With PBEsol, we obtain for rhombohedral CaPdAuGa intermetallic (R3m, rhombohedral) an energy of formation of -0.63 eV/atom.
With r²SCAN, we obtain for In3Ga2As4Sb (R3m) (at 3 GPa) (remark: without LO-TO splitting) a top optical phonon of 263 cm-1.
With HSE06, we obtain for tetragonal Ga4PAsSb2 (I-4, tetragonal) a computed band gap of 1.30 eV.
Calculations on tetragonal K2MgHfTe4 (potassium magnesium hafnium telluride) (I-42m, tetragonal) with B3PW91 yield a computed smallest direct gap of 3.020 eV.